Computed values

We ran r2SCAN+rVV10 on a surface O atom (bonded to Si, and to Hf of the adsorbate; 0.3 Å below the adsorbate-free surface's top heavy atom) beside the adsorbed product of the step O-Hf(NEtMe)3* + MeOH → O-Hf(NEtMe)2(OMe)* + HNEtMe (earlier: Hf(NEtMe)4 binds at O-H and loses NEtMe as HNEtMe) on (101) surface of α-cristobalite SiO2 with a single-silanol density of 4.9 nm⁻² (at a coverage of 0.61/nm²) (remark: the product may have lower forms) and found that its bond length O-Si is 1.59 Å and its bond length O-Hf (to the adsorbate) is 1.98 Å.